Computed values

When the band of the wag of CH2 bonded to C and S (mixed with the rock of CH3 bonded to C; one mode per cell) at the reacting site after the step EtSH → SEt* + H* (EtSH dissociates at a bond to H) on bare Co(0001) (0.8 nm² cell) is calculated with DFT (PBEsol) (remark: not checked against measurements; the product may have lower forms), the infrared intensity (per cell, field normal to the surface) is 11 km/mol. When a Zn atom (bonded to 4 O at 1.90 to 2.23 Å) in a-InGaZnO (In:Ga:Zn = 2:1:2) (pristine, quenched model 1) is calculated with LAK on r2SCAN geometries (remark: such values missed their lab check; a learned potential made the glass), the quadrupole coupling C_Q of ⁶⁷Zn is 35.3 MHz. We ran ωB97M-V/C-PCM//B3LYP-D4 on the Si(NH₂)₃-NHSi(OH)₃ + H₃O⁺ acid hydrolysis reaction in water (Si–N cleavage, silicon nitride cluster model) (associative attack at 1 molar etchant, with 3 more water molecules included explicitly) (remark: this method missed its lab check; the change with temperature is unreliable; probably overstates the barrier, as another protonated group would leave first; ωB97M-V's Si-N barriers are far below those from measured etch rates) and found that its log10 of the Eyring rate per bond in s⁻¹ (80 °C, 1 mol/L of etchant) is 0.3 and its log10 of the Eyring rate per bond in s⁻¹ (160 °C, 1 mol/L of etchant) is 2.5. When the reaction Si-H* + AlMe3 → Si-AlMe2* + CH4 (ligand exchange on a hydrogen-ended surface) on Si(111) with a monolayer of hydrogen (one H bound to each top Si) (in-plane supercell area of 1.15 nm²) is calculated with transition-state theory on rev-vdW-DF2//r2SCAN+rVV10 (remark: not checked against measurements), the log10 of the rate constant of crossing the barrier in s⁻¹ (from the adsorbed state, 300 °C) is 3.4 and the log10 of the rate constant of crossing the barrier in s⁻¹ (from the adsorbed state, 400 °C) is 4.6. When the gas-phase reaction Sc(OtBu)3 + H2O → Sc(OH)(OtBu)2 + tBuOH is calculated with PBE0-D3(BJ) (remark: not checked against measurements; the saddle lies below the separated products; the reactants first form a complex; the barrier from the reactants' complex may be much higher), the activation enthalpy at 298 K (one step, from separated reactants) is -79.4 kJ/mol and the activation entropy at 298 K and 1 bar (one step, from separated reactants) is -185 J/(mol K). When SiF(ads) → F(ads) + Si(ads) on PtSi(011) (Si termination, cell axes b < a < c) is calculated with r2SCAN+rVV10//rev-vdW-DF2 (remark: not checked against measurements), the reaction energy (each species adsorbed separately) is -0.50 eV. We ran transition-state theory on rev-vdW-DF2//r2SCAN+rVV10 on the reaction Ru(EtCp)2 → C14H17Ru* + H* (by C-H scission; Ru(EtCp)2 = bis(ethylcyclopentadienyl)ruthenium) at a full inhibitor layer of trimethylamine (bound by NMe3 → C3H8N* + ½ H2; 3.2 per nm²) on bare Ru(0001) surface (1.57 nm² supercell, gas pressure 10 Pa) (remark: not checked against measurements; an unconfirmed saddle; assumes that the H is carried off; with estimated vibrations) and found that its log10 of the net rate per site in s⁻¹, ignoring competing reactions (150 °C) is -6.0, its log10 of the net rate per site in s⁻¹, ignoring competing reactions (250 °C) is -5.2 and its log10 of the net rate per site in s⁻¹, ignoring competing reactions (350 °C) is -4.6. When an O atom (bonded to 3 In at 2.11 to 2.31 Å) in amorphous In-Ga-Zn oxide (In:Ga:Zn = 5:1:3) (defect-free, quenched sample 1) is calculated with LAK on r2SCAN geometries (remark: such values missed their lab check; a learned potential made the glass), the quadrupole coupling C_Q of ¹⁷O is -2.72 MHz. We ran rev-vdW-DF2//r2SCAN+rVV10 on the etch step HF(g) → F (on 1 Zn) + H (on 1 O) (HF splitting its H-F bond, starting over Zn and O) on amorphous InGaZnO₄ at zero adsorbate coverage (surface area of 1.16 nm² per cell) (remark: not checked against measurements; one patch of a glass that a learned potential made) and found that its adsorption energy before reaction (negative if bound) is -0.48 eV, its reaction energy (from the separated reactants to the product) is -1.49 eV and its energy of the same dissociation (from the separated reactants to its lowest product found, which may be bonded otherwise than in the equation) is -1.59 eV. When gaseous MgCl(OH) (name: chloro(hydroxo)magnesium) is calculated with ωB97M-V without VV10//ωB97X-D3(BJ), the dipole moment is 1.99 D. We ran rev-vdW-DF2 on Mo/N-terminated β-Mo₂N(001) with adsorbed MoNI and found that its shortest bond from adsorbate Mo to surface Mo is 2.67 Å, its shortest bond from adsorbate I to surface Mo is 2.89 Å, its shortest bond from adsorbate N to surface Mo is 1.99 Å, its Mo-I bond length within the adsorbate is 2.79 Å and its Mo-N bond length within the adsorbate is 1.77 Å. When the bcc Mo(110) / Y-terminated C15 Al2Y(111) junction (listed from the bottom up, matched at 23:6 surface cells, strained by up to 1.5%, each crystal's close-packed rows turned from the last one's by 9°) is calculated with r2SCAN + Landauer transport (remark: this method missed its lab check on sharp joins of pure metals; an idealized interface), the specific resistance is 2.19 fΩ m², the mean electron reflection probability (incident from the lower Mo) is 77.4 %, the mean electron reflection probability (incident from the upper Al2Y) is 37.8 % and the Landauer conductance per area is 0.2629 ×10¹⁵ S/m². When the gas-phase dissociative ionization e⁻ + TaF2(OH) → TaF(OH)⁺ + F + 2 e⁻ is calculated with ωB97M-V//ωB97X-D3(BJ) (remark: not checked against measurements), the thermochemical threshold energy at 0 K is 14.04 eV. We ran PBE0-D3(BJ)/SMD//B3LYP-D4 on the aqueous cleavage of the Al-O bond of Al(OH)2(H2O)-OSi(OH)3 (a cluster model of a silicate of Al) by acetic acid (3 additional explicit water molecules, 1 M etchant, pathway in which the metal first binds the incoming group) (remark: this method missed its lab check; includes the metal's uptake of water; the metal may hold too few waters; forms with a further bridge, which can be much lower, were left out) and found that its Gibbs energy of the product complex relative to the separated reactants (25 °C) is -5.9 kJ/mol. We ran rev-vdW-DF2 on r2SCAN+rVV10 geometries on one Mo atom on free-standing monolayer GaS with one S vacancy in the upper face (remark: the same calculation in r2SCAN+rVV10 missed its lab check) and found that its binding energy (at its deepest site, against the free atom, positive if bound) is 5.14 eV, its energy relative to the free atom (at the transition state for passing through) is -0.98 eV, its energy relative to an adatom on the pristine sheet (at its deepest site) is -4.36 eV and its energy relative to an adatom on the pristine sheet (at the transition state for passing through) is -0.20 eV. When Al₆Re intermetallic (space group Cmcm) is calculated with HSE06 hybrid DFT (remark: not checked against measurements), the ballistic conductance per area (across the (111) plane) is 0.246 ×10¹⁵ S/m² and the ballistic conductance per area (mean over all planes) is 0.251 ×10¹⁵ S/m². We ran r2SCAN meta-GGA on a Ga atom (bonded to 5 O; 3.13 Å from the defect) at interstitial H (charge -1; as H on metal; nearest metals Ga at 1.5 Å, Ga at 2.8 Å, Ga at 3.1 Å, Ga at 3.3 Å and In at 3.4 Å) in amorphous indium gallium oxide with an atomic In:Ga ratio of 1:5 (remark: not checked against measurements; a learned potential made the glass; usually not the lowest form at this charge; without the cell's charged background, about 0.2 eV higher per unit of positive charge; with the core hole its sign may differ) and found that its initial-state Ga 1s binding-energy shift (relative to its element's mean in the defect-free film) is -0.33 eV and its initial-state Ga 1s binding-energy shift (relative to the same atom without the defect) is 0.03 eV. We ran rev-vdW-DF2//r2SCAN+rVV10 on the reaction O-H* + MoO2Br2 → O-MoO2Br* + HBr at a full inhibitor layer of (dimethylamino)trimethylsilane (bound by SiMe3(NMe2) + H* → SiC3H9* + C2H7N; 2.8 per nm²), less one molecule per cell, on a-SiO₂ with a surface OH coverage of 4.1 per nm² (A = 1.45 nm² per cell) (remark: not checked against measurements; one patch of a glass that a learned potential made; the slab has a lower form) and found that its transition-state energy (relative to the separated reactants) is 0.38 eV, its activation barrier (from the adsorbed state) is 0.86 eV, its shift of the transition-state energy by the inhibitor (inhibited less uninhibited surface, each at its best site) is 0.23 eV, its reaction energy (from the separated reactants to the adsorbed products) is -0.07 eV and its reaction energy (from the separated reactants to the separated products) is 0.26 eV. We ran a mean-field microkinetic model on r2SCAN+rVV10//rev-vdW-DF2 (worse than guessing on published processes) on thermal ALD of IrSi on Si-terminated IrSi(011) (axes b < a < c) from IrCp(CO)2, then SiHCl3, then H2 (doses: 10 Pa for 2 s then 100 Pa for 10 s then 100 Pa for 10 s, with 5 s purges) (remark: this model missed its lab check; growth from the precursor alone may be false; the precursor already loosens a ligand as it lands; the model has no sink for the precursor's carbon, so any that stays limits growth; some by-products' volatility is assumed; self-limited growth, off the film's composition) and found that its net Ir growth per cycle (400 °C) is 4.2 atoms/nm² and its net Si growth per cycle (400 °C) is 2.4 atoms/nm². We ran transition-state theory with Eckart tunneling on ωB97M-V//ωB97X-D3(BJ) on the addition reaction WO₂Cl₂ + CH₃OH → WO(CH₃O)(OH)Cl₂ in the gas phase (remark: not checked against measurements; may be far slower at low pressure) and found that its log10 of the rate constant in cm³ molecule⁻¹ s⁻¹ (100 °C, high-pressure limit) is -19.5, its log10 of the rate constant in cm³ molecule⁻¹ s⁻¹ (200 °C, high-pressure limit) is -18.5, its log10 of the rate constant in cm³ molecule⁻¹ s⁻¹ (300 °C, high-pressure limit) is -17.8 and its log10 of the rate constant in cm³ molecule⁻¹ s⁻¹ (400 °C, high-pressure limit) is -17.3. When the band of the C-H stretch of CH3 bonded to N (the 3rd highest in wavenumber of 3 such; 3 modes per cell) at the reacting site after the step N-H* + SiMe2(NMe2)2 → N-SiMe(NMe2)2* + CH4 on (0001)-oriented β-Si₃N₄ with 6.0 NH₂ and 6.0 NH surface species per nm² (in-plane cell area of 1.5 nm²) is calculated with r2SCAN+rVV10 (remark: the product may have lower forms), the mean length of the stretching bonds is 1.104 Å and the Cartesian force constant between the bond's two atoms (along the bond) is 26.4 eV/Å². When the gas-phase conversion of IrCl(CO)₃ to Ir(HCOO)(CO)₃ via protonolysis by HCOOH with release of HCl is calculated with collision-limit rate theory on ωB97M-V//ωB97X-D3(BJ) (remark: this method missed its lab check on rates; no saddle was found, and the real rate may be far lower; a second search found a slower path, over a saddle), the log10 of an upper bound on the reaction probability per collision (100 °C, high-pressure limit) is -7.3, the log10 of an upper bound on the reaction probability per collision (200 °C, high-pressure limit) is -6.0, the log10 of an upper bound on the reaction probability per collision (300 °C, high-pressure limit) is -5.2 and the log10 of an upper bound on the reaction probability per collision (400 °C, high-pressure limit) is -4.6. We ran DFT (PBEsol) on a single Mo adatom on Rh(111) under 3% of biaxial tension and found that its distance to the nearest Rh atom (at the easiest hop's saddle) is 2.21 Å, its height above the clean surface's outermost atom (at the easiest hop's saddle) is 1.49 Å, its Bader charge (at the easiest hop's saddle) is 0.70 e and its magnitude of its Hirshfeld spin moment (at the easiest hop's saddle) is 0.00 μB. When gaseous HfCl3(StBu)⁻ (doublet, anion of: (tert-butanethiolato)trichlorohafnium) is calculated with ωB97X-D3(BJ), the largest Cl-Hf-S angle is 123 degrees. When initially bare monoclinic HfO2(-111), after replacing 0.8 O per nm² by 2 Br each (1.31 nm² cell) is calculated with r2SCAN+rVV10, the mean Bader charge (added Br bonded to 2 Hf) is -0.67 e and the mean Br-Hf bond length (added Br bonded to 2 Hf) is 2.837 Å. We ran r2SCAN meta-GGA on As migration by the interstitial mechanism in 4H-SiC (space group P63mc) (path: the lowest for long-range travel within one plane, charge +1) (remark: a change of spin could lower the barrier; a rival form or path lies close; the supercell may bias an open shell's anisotropy; not checked against measurements) and found that its lowest principal value of the saddle's elastic dipole less the ground state's orientation average (positive if it expands the crystal) is -19.1 eV, its middle principal value of the saddle's elastic dipole less the ground state's orientation average (positive if it expands the crystal) is -4.2 eV and its highest principal value of the saddle's elastic dipole less the ground state's orientation average (positive if it expands the crystal) is -2.4 eV. When the gas-phase dissociative electron attachment e⁻ + BH2(OtBu) → BH2⁻ + OtBu is calculated with B2GP-PLYP-D3(BJ)//ωB97X-D3(BJ) (remark: not checked against measurements; a ground state's spin is unsure), the thermochemical threshold energy at 0 K is 5.85 eV. We ran scalar-relativistic LDA on a free pair of neutral xenon and iridium atoms (lowest-energy electronic solution found, vs. two non-interacting atoms) (remark: not checked against measurements) and found that its interaction energy (0.9 Å apart) is 521.3 eV, its interaction energy (1 Å apart) is 329.6 eV and its interaction energy (1.1 Å apart) is 209.9 eV. When HCl_ads + O_ads -> OH_ads + Cl_ads on Mo₃Si(110) (Si-terminated) is calculated with RPBE//rev-vdW-DF2 (remark: not checked against measurements), the reaction energy (each species adsorbed separately) is -1.07 eV. When the gas-phase dissociation AsH2(OtBu) → AsH2 + OtBu is calculated with PBE0-D3(BJ)//ωB97X-D3(BJ) (remark: not checked against measurements), the bond dissociation energy at 0 K is 2.67 eV. We ran a collision-limit estimate on PBE0-D3(BJ) on the gas-phase reaction GaMe2(SiCl3) → GaMe2 + SiCl3 (remark: not checked against measurements) and found that its log10 of an upper bound on the high-pressure rate constant in s⁻¹ (200 °C) is -14.2, its log10 of an upper bound on the high-pressure rate constant in s⁻¹ (300 °C) is -8.5 and its log10 of an upper bound on the high-pressure rate constant in s⁻¹ (400 °C) is -4.6. When an adatom of H on the Se face on free-standing monolayer MoSSe (Janus 2H) is calculated with rev-vdW-DF2 (remark: the same atoms are lower as another defect; not checked against measurements), the binding energy of the free neutral atom to the sheet (positive if bound) is 0.63 eV.